First-principles data

We ran r²SCAN on an In atom (bonded to 6 O; 3.92 Å from the defect) at an O vacancy holding two H (charge +2; as one H on metal and a hydroxyl; the missing O was bonded to 1 In and 2 Ga; nearest metals Ga at 1.9 Å, Ga at 2.1 Å, In at 2.3 Å, Zn at 2.9 Å and Zn at 3.1 Å) in amorphous InGaZnO$_{4}$ (a-InGaZnO$_{4}$) (remark: not checked against measurements; a learned potential made the glass; includes a lasting rearrangement of the glass; without the cell's charged background, about 0.2 eV higher per unit of positive charge; with the core hole its sign may differ) and found that its initial-state In 1s binding-energy shift (relative to its element's mean in the defect-free film) is -0.34 eV and its initial-state In 1s binding-energy shift (relative to the same atom without the defect) is 0.25 eV.